Computed values

- tetragonal MoW<sub>4</sub>Si (space group P4/nmm): r²SCAN ρ 15.60 g cm⁻³, signed distance to the hull of all other phases (positive above) 19 meV per atom, cohesive energy E<sub>c</sub> 7.15 eV per atom, Fermi-level density of states 0.32 per eV per atom
- hexagonal Sc<sub>6</sub>NiCu<sub>5</sub>O<sub>13</sub> (space group P-6m2): r²SCAN+U ρ 4.57 g cm⁻³, Fermi-level density of states 0.047 per eV per atom
- monoclinic GaAg<sub>3</sub>SiO<sub>5</sub> (space group P2<sub>1</sub>/c): r²SCAN ρ 6.07 g cm⁻³, signed distance to the hull of all other phases (positive above) 51 meV per atom, cohesive energy E<sub>c</sub> 4.50 eV per atom
- Ba3MgTe4 (space group P21/m): r²SCAN ρ 4.98 g cm⁻³, signed distance to the hull of all other phases (positive above) 25 meV per atom, cohesive energy E<sub>c</sub> 3.94 eV per atom
- orthorhombic TiCuS<sub>2</sub> (space group Fdd2): r²SCAN+rVV10 ρ 4.50 g cm⁻³, signed distance to the hull of all other phases (positive above) 137 meV per atom, cohesive energy E<sub>c</sub> 4.87 eV per atom, Fermi-level density of states 0.18 per eV per atom
- BaTi2PdAs4 (space group Pmmn): r²SCAN ρ 6.10 g cm⁻³, signed distance to the hull of all other phases (positive above) 101 meV per atom, cohesive energy E<sub>c</sub> 4.26 eV per atom, Fermi-level density of states 0.25 per eV per atom
- orthorhombic IrO<sub>5</sub>As (space group Pnna): r²SCAN+rVV10 ρ 5.27 g cm⁻³, signed distance to the hull of all other phases (positive above) 108 meV per atom, cohesive energy E<sub>c</sub> 4.51 eV per atom
- LaNbV2Se5 (space group P21): r²SCAN+rVV10 ρ 6.22 g cm⁻³, signed distance to the hull of all other phases (positive above) 62 meV per atom, cohesive energy E<sub>c</sub> 5.20 eV per atom
- monoclinic MnSi<sub>2</sub>P<sub>4</sub> (space group Cm): r²SCAN ρ 3.53 g cm⁻³, signed distance to the hull of all other phases (positive above) 102 meV per atom, cohesive energy E<sub>c</sub> 3.93 eV per atom, Fermi-level density of states 0.17 per eV per atom
- Hg3As4O12Cl2 (space group R-3): r²SCAN+rVV10 ρ 5.59 g cm⁻³, signed distance to the hull of all other phases (positive above) 61 meV per atom, cohesive energy E<sub>c</sub> 3.53 eV per atom
- orthorhombic Pd<sub>2</sub>Mn<sub>2</sub>H (space group Cmce): r²SCAN ρ 8.58 g cm⁻³, cohesive energy E<sub>c</sub> 3.75 eV per atom, Fermi-level density of states 0.269 per eV per atom
- monoclinic Y<sub>2</sub>Si<sub>5</sub> (space group P2<sub>1</sub>/m): r²SCAN ρ 3.77 g cm⁻³, signed distance to the hull of all other phases (positive above) 67 meV per atom, cohesive energy E<sub>c</sub> 5.00 eV per atom, Fermi-level density of states 0.29 per eV per atom
- orthorhombic Cr<sub>2</sub>NaOF<sub>5</sub> (space group Pmc2<sub>1</sub>): r²SCAN+U ρ 3.73 g cm⁻³, signed distance to the hull of all other phases (positive above) 101 meV per atom
- tetragonal ScLa<sub>2</sub>O<sub>4</sub> (space group I4/mmm), spin-unpolarized: r²SCAN ρ 6.26 g cm⁻³, cohesive energy E<sub>c</sub> 6.80 eV per atom, Fermi-level density of states 0.214 per eV per atom
- triclinic BiSn<sub>2</sub>Nb (space group P-1): r²SCAN+rVV10 ρ 8.65 g cm⁻³, signed distance to the hull of all other phases (positive above) 43 meV per atom, cohesive energy E<sub>c</sub> 4.14 eV per atom, Fermi-level density of states 0.46 per eV per atom
- SrNb2 (space group P21/m): r²SCAN ρ 4.92 g cm⁻³, signed distance to the hull of all other phases (positive above) 75 meV per atom, cohesive energy E<sub>c</sub> 4.81 eV per atom, Fermi-level density of states 1.10 per eV per atom